Computed values

Q: What does GGA-PBEsol give for monoclinic LaBiO2Se (#11) (-3% strain applied along the [001] axis)?
A: The min. optical phonon freq. at Γ (imag. as negative) is 65.04 cm⁻¹, the mean electronic dielectric constant ε_∞ is 7.393 and the orientationally averaged refractive index in the long-wavelength limit is 2.719.